With r²SCAN ΔSCF, we obtain for a Zn atom (neighbours O at 1.90, 1.99, 2.01 and 2.06 Å; nearest metal Ga at 2.73 Å; 2.07 Å from the defect) at an O vacancy (charge +2; the missing O was bonded to 1 In and 3 Zn; nearest metals Zn at 2.1 Å, In at 2.2 Å, Zn at 2.7 Å, Zn at 2.8 Å and Ga at 3.3 Å) in low-density a-InGaZnO4 model with ρ = 5.53 g·cm⁻³ (remark: not checked against measurements; a learned potential made the glass; without the cell's charged background, about 0.2 eV higher per unit of positive charge) a ΔEB(Zn 2p) with respect to the pristine-film Zn average of 0.59 eV.